| Crystal | Case | Functional | Remark | Result |
|---|---|---|---|---|
| P_Mo defect at a depth of 0.1 Å in Mo/Si-terminated tetragonal MoSi2(110) | P displaced from the lattice site after relaxation | rev-vdW-DF2 | this method missed its lab check on pure metals; metastable, as the impurity lies lower away from the site | P-on-Mo defect formation energy E_f (chemical potentials: gas-phase PH3 − 3/2 H2 for P, elemental solid for Mo) 0.73 eV; E_seg (vs. equivalent site 4.6 Å deep, negative when this site is preferred) -3.42 eV |
| As in place of one Mo atom 4.1 Å below the Si-terminated Mo3Si(110) surface | - | rev-vdW-DF2 | this method missed its lab check on pure metals | As-on-Mo defect formation energy E_f (chemical potentials: gas-phase AsH3 − 3/2 H2 for As, elemental solid for Mo) 0.94 eV |
| Mo in place of one W atom 4.6 Å below the W(100) surface | - | rev-vdW-DF2 | this method missed its lab check on pure metals | E_f(Mo_W) with respect to solid Mo and W -0.05 eV |
| F in place of one Si atom in the top plane of the Ni/Si-terminated NiSi(010) surface | axes b < a < c, F relaxes off the site | rev-vdW-DF2 | this method missed its lab check on pure metals; metastable, as the impurity lies lower away from the site | F-for-Si substitutional energy with μ(F) = E(HF, gas) − ½E(H2, gas) and μ(Si) = E(solid Si) per atom 0.34 eV; E_seg (vs. equivalent site 5.0 Å deep, negative when this site is preferred) -2.37 eV |
| Ag-doped Pt(111) (one substitutional dopant, site 4.6 Å below the surface) | - | BEEF-vdW on rescaled rev-vdW-DF2 geometries | the same calculation in rev-vdW-DF2 missed its lab check on pure metals | E_f(Ag_Pt) with respect to solid Ag and Pt 0.12 eV |
| W in place of one Al atom in the top plane of the Al/Rh-terminated RhAl(110) surface | - | BEEF-vdW on rescaled rev-vdW-DF2 geometries | the same calculation in rev-vdW-DF2 missed its lab check on pure metals | E_f(W_Al) with respect to solid W and Al 3.11 eV; E_seg (vs. equivalent site 4.3 Å deep, negative when this site is preferred) -0.28 eV |
| one Mo atom filling a single Si vacancy in the top atomic layer of the Si-terminated (10-12) facet of NbSi2 | Mo displaced from the lattice site after relaxation | RPBE on rescaled rev-vdW-DF2 geometries | the same calculation in rev-vdW-DF2 missed its lab check on pure metals | E_f(Mo_Si) with respect to solid Mo and Si 2.28 eV; E_seg (vs. equivalent site 4.1 Å deep, negative when this site is preferred) 0.13 eV |
| Cu-doped Mo(100) (one substitutional dopant, site 3.0 Å below the surface) | - | r²SCAN+rVV10 on rescaled rev-vdW-DF2 geometries | the same calculation in rev-vdW-DF2 missed its lab check on pure metals | E_f(Cu_Mo) with respect to solid Cu and Mo 1.20 eV; E_seg (vs. equivalent site 4.6 Å deep, negative when this site is preferred) -0.20 eV |
| Ge-doped Rh(100) (one substitutional dopant, site 1.8 Å below the surface) | - | BEEF-vdW on rescaled rev-vdW-DF2 geometries | the same calculation in rev-vdW-DF2 missed its lab check on pure metals | E_f(Ge_Rh) with respect to solid Ge and Rh -0.83 eV; E_seg (vs. equivalent site 3.7 Å deep, negative when this site is preferred) -0.22 eV |
| substitutional W at the Co site 0.2 Å below the Al/Co-terminated CoAl(110) surface | - | r²SCAN+rVV10 on rescaled rev-vdW-DF2 geometries | the same calculation in rev-vdW-DF2 missed its lab check on pure metals; the slab may have a lower magnetic state | substitution energy ΔE_sub (W source: solid W, Co sink: bulk ferromagnetic Co) 2.12 eV; E_seg (vs. equivalent site 4.1 Å deep, negative when this site is preferred) -1.15 eV |
| Mg-doped Cu(100) (one substitutional dopant, site 3.6 Å below the surface) | - | BEEF-vdW on rescaled rev-vdW-DF2 geometries | the same calculation in rev-vdW-DF2 missed its lab check on pure metals | E_f(Mg_Cu) with respect to solid Mg and Cu -0.19 eV; E_seg (vs. equivalent site 5.4 Å deep, negative when this site is preferred) -0.02 eV |
| substitutional Zn at the Si site 2.6 Å below the Si-terminated (011) surface of MnP-type RhSi | indexed with b < a < c | RPBE on rescaled rev-vdW-DF2 geometries | the same calculation in rev-vdW-DF2 missed its lab check on pure metals | E_f(Zn_Si) with respect to solid Zn and Si 1.49 eV; E_seg (vs. equivalent site 4.2 Å deep, negative when this site is preferred) -0.02 eV |
| N in place of one Al atom 2.1 Å below the Al/Ru-terminated RuAl(110) surface | N relaxes off the site | RPBE on rescaled rev-vdW-DF2 geometries | the same calculation in rev-vdW-DF2 missed its lab check on pure metals; metastable, as a structure with a displaced host atom lies over 1 eV lower | N-on-Al defect formation energy E_f (chemical potentials: gas-phase NH3 − 3/2 H2 for N, elemental solid for Al) 4.75 eV; E_seg (vs. equivalent site 4.2 Å deep, negative when this site is preferred) -0.08 eV |
| O_Ti defect 1.8 Å beneath the Si-terminated (111) surface of C54-TiSi2 | cell edges a₀ < b₀ < c₀, O sits off the site in the optimized structure | BEEF-vdW on rescaled rev-vdW-DF2 geometries | the same calculation in rev-vdW-DF2 missed its lab check on pure metals; the clean surface is partly reconstructed; metastable, as the impurity lies over 1 eV lower away from the site | E_f(O_Ti) referenced to H2O(g) − H2(g) and solid Ti 3.31 eV; E_seg (vs. equivalent site 4.7 Å deep, negative when this site is preferred) -0.39 eV |
| Cu_Pt defect 4.0 Å beneath the Si-terminated (011) surface of PtSi | indexed with b < a < c | r²SCAN+rVV10 on rescaled rev-vdW-DF2 geometries | the same calculation in rev-vdW-DF2 missed its lab check on pure metals | E_f(Cu_Pt) with respect to solid Cu and Pt 1.56 eV |
| Ga_Ta defect 4.2 Å beneath the Si-terminated (10-12) surface of TaSi2 | - | RPBE on rescaled rev-vdW-DF2 geometries | the same calculation in rev-vdW-DF2 missed its lab check on pure metals | Ga-on-Ta defect formation energy E_f (chemical potentials: gas-phase GaH3 − 3/2 H2 for Ga, elemental solid for Ta) 2.70 eV |
| substitutional Cl at the Ti site 5.1 Å below the Si/Ti-terminated Ti5Si3(0001) surface | Cl displaced from the lattice site after relaxation | rev-vdW-DF2 | this method missed its lab check on pure metals; not fully relaxed | Cl-for-Ti substitutional energy with μ(Cl) = E(HCl, gas) − ½E(H2, gas) and μ(Ti) = E(solid Ti) per atom 1.76 eV |
| Pt in place of one Si atom 2.1 Å below the Ru/Si-terminated CsCl-type RuSi(110) surface | - | RPBE on rescaled rev-vdW-DF2 geometries | the same calculation in rev-vdW-DF2 missed its lab check on pure metals | E_f(Pt_Si) with respect to solid Pt and Si 2.24 eV; E_seg (vs. equivalent site 4.2 Å deep, negative when this site is preferred) -0.25 eV |
| Ag-doped Pd(111) (one substitutional Ag in the topmost layer) | - | rev-vdW-DF2 | this method missed its lab check on pure metals | E_f(Ag_Pd) with respect to solid Ag and Pd -0.33 eV; E_seg (vs. equivalent site 4.5 Å deep, negative when this site is preferred) -0.31 eV |
| Mo in place of one Al atom 4.2 Å below the Al/Ni-terminated NiAl(110) surface | - | BEEF-vdW on rescaled rev-vdW-DF2 geometries | the same calculation in rev-vdW-DF2 missed its lab check on pure metals | E_f(Mo_Al) with respect to solid Mo and Al 2.33 eV |
| substitutional Ge atom in the topmost atomic layer of the stepped Ru(10-15) surface | - | BEEF-vdW on rescaled rev-vdW-DF2 geometries | the same calculation in rev-vdW-DF2 missed its lab check on pure metals | E_f(Ge_Ru) with respect to solid Ge and Ru -2.01 eV; E_seg (vs. equivalent site 3.9 Å deep, negative when this site is preferred) -2.19 eV |
| In in place of one Co atom in the top plane of the ferromagnetic Co(0001) surface | In displaced from the lattice site after relaxation | RPBE on rescaled rev-vdW-DF2 geometries | the same calculation in rev-vdW-DF2 missed its lab check on pure metals | substitution energy of In for Co (In referenced to gas-phase InH3 minus 3/2 H2, Co to ferromagnetic bulk Co) -2.42 eV; E_seg (vs. equivalent site 4.0 Å deep, negative when this site is preferred) -1.91 eV |
| Al in place of one Ni atom 3.8 Å below the Ni-terminated δ-Ni2Si(100) surface | axes b < a < c, Al relaxes off the site | RPBE on rescaled rev-vdW-DF2 geometries | the same calculation in rev-vdW-DF2 missed its lab check on pure metals; the clean slab may be magnetic; a host atom moved far off its site | substitution energy ΔE_sub (Al source: solid Al, Ni sink: bulk ferromagnetic Ni) 0.76 eV |
| substitutional Zn on one Al site 5.3 Å below the Al-terminated Al3Ta(110) surface | - | BEEF-vdW on rescaled rev-vdW-DF2 geometries | the same calculation in rev-vdW-DF2 missed its lab check on pure metals | E_f(Zn_Al) with respect to solid Zn and Al 0.48 eV |